Simulation summary

Crystal, Case, Method, Remark, Change in adsorption energy relative to the clean surface (positive = weaker binding) [eV]
atomic oxygen on Ru(0001) at a preadsorbed hfac coverage of 1.3 nm⁻², "1.59 nm² cell, hfac: hexafluoroacetylacetonate", optB88-vdW//rev-vdW-DF2, the same calculation in rev-vdW-DF2 missed its lab check on clean surfaces; the clean surface's cell may differ in width, -0.07
Ru(acac)3 adsorbed on Al-terminated RuAl(100) precovered with 22.3 Ru per nm², "1.61 nm² cell, acac: acetylacetonate", rev-vdW-DF2, this method missed its lab check on clean surfaces; the search may have missed a lower arrangement of the layer; it binds differently on the clean surface, -3.81
SiH3CH3 adsorbed on Co/Si-terminated CoSi(100) precovered with 13.7 Si per nm², 1.17 nm² cell, rev-vdW-DF2, this method missed its lab check on clean surfaces; it may split as it lands; it binds differently on the clean surface, 0.88
NH₂ on the hfac-covered Rh(111) surface (1.3 hfac nm⁻²), "1.57 nm² cell, hfac: hexafluoroacetylacetonate", optB88-vdW//rev-vdW-DF2, the same calculation in rev-vdW-DF2 missed its lab check on clean surfaces; the clean surface's cell may differ in width, -0.24